Computed values

HSE06 (relaxed in HSE06) predicts that interstitial hydrogen in low-density amorphous InGaZnO4 (5.24 g/cm³) (168-atom supercell, sample 1) (remark: a learned potential made the glass; the activation energy is too high, to judge by measurements) has a long-range migration barrier from the deepest site (charge +1) of 1.20 eV.
PBEsol predicts that the band of the scissor of CH2 bonded to C and Si (one mode per cell) at the reacting site after the step O-H* + Si(nPr)Cl3 → O-Si(nPr)Cl2* + HCl on amorphous SiO2 surface with 4.1 OH groups per nm² (cell area 1.5 nm²) (remark: not checked against measurements; one small patch, and a learned potential made the glass; the product may have lower forms; rough, from few k-points) has an infrared intensity (per cell, summed over both in-plane directions) of 7.9 km/mol.
HSE06 on r²SCAN geometries gives a Ga atom (bonded to 4 O and 1 H; to 5 O without the defect; 1.87 Å from the defect) at an O vacancy holding one H (charge +1; as H on metal; the missing O was bonded to 1 In, 2 Ga and 1 Zn; nearest metals Ga at 2.0 Å, Ga at 2.2 Å, Zn at 2.2 Å, In at 2.6 Å and Ga at 2.9 Å) in a-In–Ga–Zn–O with cation ratio In:Ga:Zn = 2:3:1 (remark: such values missed their lab check; a learned potential made the glass; includes a lasting rearrangement of the glass) a quadrupole coupling C_Q of ⁷¹Ga of -12.4 MHz.
PBEsol ΔSCF on HSE06 geometries gives an O atom (bonded to 3 Hf at 2.02 to 2.18 Å; 3.6 Å from the defect's centre; 3.0 Å into the amorphous HfO2 from the interface) at an O vacancy (charge 0; 0.9 Å into the amorphous HfO2 from the interface) in a stack of HfO2 on (001)-oriented Si (remark: atoms' shifts narrowly missed their lab check; one small model of the interface) a core-level O 1s binding-energy shift (relative to the mean line inside the amorphous HfO2 without the defect) of 0.02 eV, an initial-state part of the O 1s shift (relative to the mean line inside the amorphous HfO2 without the defect) of 0.15 eV and a final-state (screening) part of the O 1s shift (relative to the mean line inside the amorphous HfO2 without the defect) of -0.13 eV.
PBEsol (partly with r²SCAN force constants) + T-matrix and Boltzmann transport predicts that an Al_B center in c-boron nitride (neutral, defect concentration 1 × 10²⁰ cm⁻³) (remark: the same calculation in r2SCAN missed its lab check) has a mean phonon-defect scattering rate (3 THz) of 0.11 ns⁻¹, a mean phonon-defect scattering rate (4 THz) of 0.38 ns⁻¹, a mean phonon-defect scattering rate (6 THz) of 3.0 ns⁻¹, a mean phonon-defect scattering rate (8 THz) of 23 ns⁻¹, a mean phonon-defect scattering rate (12 THz) of 200 ns⁻¹ and a mean phonon-defect scattering rate (16 THz) of 100 ns⁻¹.
r²SCAN + transition-state theory with r²SCAN vibrations gives the Al adatom on Li-terminated L12 Al3Li(100) (top atoms rearranged into the most stable geometry found in the bulk-terminated surface cell) (remark: this method missed its lab check on pure metals' adatoms; its lowest form is Al on Li's site plus Li adatom; may not be converged with the cell's size; this form of the face wouldn't be stable in equilibrium) a log10 of the defect's own diffusion coefficient in cm²/s at 300 °C of -3.4, a log10 of the surface mass-transport diffusivity δD in cm³/s at 100 °C (stoichiometric crystal) of -15.3, a log10 of the surface mass-transport diffusivity δD in cm³/s at 300 °C (stoichiometric crystal) of -12.8 and a log10 of the surface mass-transport diffusivity δD in cm³/s at 400 °C (stoichiometric crystal) of -12.1.
r²SCAN+rVV10 predicts that a free-standing (110) film of 2 cation layers cut from tetragonal (P42/nmc) HfO2 (indexed on a 3.6 × 3.6 × 5.2 Å cell, in-plane lattice relaxed, with areas as cut, bare, held to its symmetry) (remark: not checked against measurements; the film left that phase as it relaxed, and what it became depends on the search) has an effective coordination number in cation layer 1 (counted from the surface, mean of both faces) of 6.9.
HSE06 predicts that a Sc_Zr center in polar orthorhombic zirconium(IV) oxide (μi = μi(pure element) for every species) (remark: a hybrid suits this metal reservoir poorly; not checked against measurements) has a formation energy with Fermi level in mid gap of 0.75 eV, a most stable charge with Fermi level in mid gap of -1 e, a formation energy with Fermi level at valence band top (charge +1) of 1.31 eV and a formation energy with Fermi level at valence band top (charge -1) of 3.52 eV.
r²SCAN+rVV10 gives phenol adsorbed on bare W(110) (molecular adsorption, coverage 0.88 nm⁻²) a deformation energy of the surface of 0.28 eV, a deformation energy of the adsorbate of 2.29 eV, an interaction energy of the deformed adsorbate and surface of -5.73 eV and a nonlocal dispersion term of the adsorption energy of -0.78 eV.
B2GP-PLYP-D3(BJ)//ωB97X-D3(BJ) predicts that gaseous ReF4⁺ (triplet, cation of: rhenium tetrafluoride) (remark: the singlet is spin-contaminated, so the true gap is probably about twice this) has an electronic energy of the singlet relative to the triplet of 0.36 eV.
r²SCAN+rVV10 gives free-standing pristine h-BN monolayer with one Mg adatom (remark: this method missed its lab check) a binding energy (at its deepest site, against the free atom, positive if bound) of 0.14 eV, an energy relative to the free atom (at the transition state for passing through) of 6.44 eV, an energy relative to bulk Mg (at its deepest site) of 1.67 eV and an energy relative to bulk Mg (at the transition state for passing through) of 8.25 eV.
r2SCAN predicts that S impurity at the bcc-Mo Σ13(510)[001] STGB (one impurity atom per 0.76 nm²) (remark: not checked against measurements) has a free-surface segregation energy from a substitutional site in bulk Mo (negative if bound) (solute at its most stable site on either fracture surface) of -5.11 eV.
optB88-vdW on rev-vdW-DF2 geometries gives an ordered monolayer of the phosphonic acid C8H19O3P (R-PO(OH)2 → RPO3* + H2, R = octyl) on bare (111)-oriented gold surface (2-molecule cell, 3.92 molecules/nm²) (remark: this kind of calculation missed its lab check; such changes were mostly too negative; noisy by about 0.05 eV; without the herringbone reconstruction) a change in work function on coating of 0.08 eV.
rev-vdW-DF2//r²SCAN+rVV10 predicts that the etch step CH3F(g) → CH3 (on 2 Cu) + F (on 2 Cu) (CH3F breaking its C-F bond) on uncovered Cu(100) surface (1.01 nm² surface cell) (remark: not checked against measurements) has an activation barrier (from the adsorbed state) of 1.17 eV, a transition-state energy (relative to the separated reactants) of 0.99 eV, a reverse barrier of 1.63 eV and an overall barrier (largest rise from any state to a later one) of 1.17 eV.
harmonic transition-state theory on r²SCAN+rVV10//rev-vdW-DF2 gives the reaction CH3OH* → CH3* + OH* on Co(0001) (remark: the same calculation in rev-vdW-DF2 missed its lab check on barriers; the path may rise further; a lower path, on which other bonds change too, may exist; only an estimate, as no saddle converged) a log10 of the forward rate constant in s⁻¹ (200 °C) of 3.7, a log10 of the forward rate constant in s⁻¹ (300 °C) of 5.0, a log10 of the forward rate constant in s⁻¹ (400 °C) of 6.0, a log10 of the backward rate constant in s⁻¹ (300 °C, per site at unit coverages) of -6.4 and a log10 of the reaction probability per collision from the gas (300 °C) of -5.1.
PBEsol gives B solute at the (10-11)[1-210] symmetrical tilt grain boundary in hcp Ru (one impurity atom per 0.66 nm²) (remark: only its sign in r2SCAN was checked against measurements) a Rice-Wang change in the work of separation per solute atom (negative if embrittling) (solute at its most stable site on either fracture surface) of -1.74 eV.